At the GW (G0W0 from PBE) level, SbSeCl (space group P3m1) shows a calculated energy gap of 1.5 eV.
At the HISS level, a freestanding sheet of Te2As2S (space group P-1) (1-layer slab) shows an E_vac − E_VBM of 5.6 eV.
At the r²SCAN level, a film with its surfaces parallel to the (110) planes of Ni4Zn (roughly 12 Å in thickness, corresponding to a {210} face of the cubic parent) shows a magnetic moment of 0.4 μB/atom.
At the HSE06 level, AgAuIn4 (space group I422) (remark: doubtful) shows a density of electronic states g(E) within roughly 0.4 eV on either side of the Fermi level of 0.300 states/eV per atom.
At the HSE06 level, Se at the S position (Se(S)) in Sc2S (space group P63mc) (1 in every 8 substituted) shows a density of electronic states g(E) within roughly 0.4 eV on either side of the Fermi level of 0.712 states/eV per atom.
At the rVV10 level, a freestanding sheet of MnRuSe2 (space group P-4m2) (4L) shows a mean NN distance of 2.468 Å, a thickness between the outermost atoms of 20.23 Å and an average spacing between adjacent layers of 5.700 Å.
At the r²SCAN+SOC level, a neutral Ca vacancy (5-fold site) in Ca5TaN4F2 (space group Amm2) (36-atom cell) (remark: doubtful: a missing or small moment may come from starting with too little spin, or none) shows a density of electronic states g(E) within roughly 0.4 eV on either side of the Fermi level of 0.080 states/eV per atom.
According to r²SCAN+rVV10, Ga at the Sn position (Ga(Sn)) (site 1 of 2) in MoPd12Sn3 (space group P4/mmm) (1 in every 6 substituted) has an energy of substitution of 0.0 eV.